First-principles data

compound	case	theory	remark	s-projected atomic spin population (PAW sphere) [electrons]	np↑ − np↓ within the atomic PAW sphere [electrons]	d spin density integrated over the atom's PAW sphere [electrons]
InGaZnO4 in the amorphous state	Zn atom (neighbours O at 1.99, 2.04, 2.04, 2.10 and 2.25 Å; nearest metal Zn at 2.83 Å; 3.84 Å from the defect) at an O vacancy (charge +1; the missing O was bonded to 1 In, 1 Ga and 2 Zn; nearest metals Zn at 1.6 Å, Ga at 1.9 Å, Zn at 2.3 Å, In at 3.0 Å and Ga at 3.2 Å)	LAK on r2SCAN geometries	a learned potential made the glass; the structure isn't a minimum in HSE06; this form is never the stable one in HSE06	0.003	0.002	0.001